formula  symmetry  system  method  result
Rh₂CoSe₆(110) surface  No. 12  14.3 Å thick film  DFT-PBEsol  near-Fermi-level density of states (DOS, window half-width ≈ 0.2 eV) 0.500 states/eV per atom
MoReS₃Te  No. 31  isolated sheet, 2 monolayers  HSE06+D3(BJ)  computed E_gap 0.00 eV
Zr2AlN  C2/m  -  HSEsol  near-Fermi-level density of states (DOS, window half-width ≈ 0.4 eV) 0.293 states/eV per atom
Hf₆MnAsP  No. 174  -  DFT (LDA)  near-Fermi-level density of states (DOS, window half-width ≈ 0.4 eV) 0.839 states/eV per atom; near-EF spin polarization -0.12 %; largest local spin magnetic moment μ_spin 0.225 μB